1. NiPdFe$_{2}$(100) (I4/mmm, No. 139), 9.0 Å film: DFT-HSE06 (remark: doubtful: the cells may be in different spin or electronic states, so their differences needn't come from the stated change) net moment 1.89 μB/atom
2. Fe2CoPd3 (P4/mmm): BLYP+SOC net moment 1.45 μB/atom
3. Ga$_{2}$CrTi$_{2}$ (P4/mbm, No. 127): TPSS net moment 0.31 μB/atom
4. V5Se2S2 (C2/m), (001) surface, 6.4 Å film: DFT (LDA) net moment 0.35 μB/atom
5. Co2NiPd2Pt5Cu6 (P1): DFT-PBEsol net moment 0.29 μB/atom
6. IrF$_{4}$(100) (Fdd2, No. 43), 9.4 Å film: DFT-r2SCAN net moment 0.40 μB/atom
7. CuUAs$_{2}$(100) (P4/nmm, No. 129), 7.8 Å film: DFT-HSE06 net moment 0.50 μB/atom
8. Co4Pt2Cu (R-3m), (11-20) surface, 5.2 Å film: optB88-vdW net moment 1.11 μB/atom
9. NpO$_{2}$F$_{2}$ (R$\bar{3}$m, No. 166), nanosheet, 3 layers: rVV10 net moment 0.20 μB/atom
10. FeMn$_{2}$Ge(110) (F$\bar{4}$3m, No. 216), 4.0 Å film: DFT-PBEsol net moment 2.11 μB/atom
11. NiPtFe$_{2}$(100) (I$\bar{4}$m2, No. 119), 5.5 Å film: vdW-DF2 net moment 1.73 μB/atom
12. CeKSe$_{4}$ (P4/nbm, No. 125): DFT-r2SCAN net moment 0.17 μB/atom
13. CrCoAs$_{2}$(100) (Pmn2$_{1}$, No. 31), 3.5 Å film: HSEsol net moment 1.25 μB/atom
14. ZnNi$_{4}$(110) (I4/m, No. 87), 3.9 Å film: DFT-r2SCAN net moment 0.52 μB/atom
15. Co$_{4}$Cr(110) (I4/m, No. 87), 11.6 Å film: DFT-r2SCAN (remark: doubtful) net moment 1.58 μB/atom
16. Pd$_{4}$Pt$_{4}$Fe(100) (I4/mmm, No. 139), 8.2 Å film: DFT-HSE06 net moment 0.81 μB/atom
17. HfFeRhAl, (110) film, about 9 Å thick, with In for the outermost Al: DFT-r2SCAN net moment 0.22 μB/atom
18. SrMn2C2 (I4/mmm): optB88-vdW net moment 0.66 μB/atom
19. VOBr$_{2}$ (Immm, No. 71), nanosheet, 1 layer: r2SCAN+D3(BJ) net moment 0.25 μB/atom
20. NaVF4 (P21/c), (001) surface, 3.7 Å film: DFT-HSE06 net moment 0.33 μB/atom
21. NiRh$_{2}$Ge(110) (Fm$\bar{3}$m, No. 225), 4.2 Å film: SOGGA net moment 0.41 μB/atom
22. MnGe$_{2}$ (I4/mcm, No. 140): MS0 net moment 0.69 μB/atom
23. UAs$_{2}$(100) (P4/nmm, No. 129), 7.8 Å film: DFT (LDA) net moment 0.33 μB/atom
24. Rh$_{5}$Fe$_{4}$Mg(110) (P4/mmm, No. 123), 8.4 Å film: DFT-r2SCAN net moment 1.78 μB/atom